Simulation summary

Crystal & Symmetry & Functional & Remark & Result \\
\hline
Cs2SiCl5Br & I4mm & SCAN & - & heat of formation -1.8 eV per atom \\
In3Al2Sb5 & I-4m2 & rev-vdW-DF2 & - & heat of formation -0.1 eV per atom \\
monoclinic ordered SnSe0.5S0.5 & C2/m & PBEsol & without LO-TO splitting & top zone-centre optical mode 194 cm^-1 \\
Pd2AgSb & Fm-3m & PBEsol & - & heat of formation -0.3 eV per atom \\